Simulation summary

The (10-10) surface of Ni7Cu2 (space group P-62m) (11.7 Å film) was studied in EAM (force field), where its surface formation energy equals 2.8 J m-2.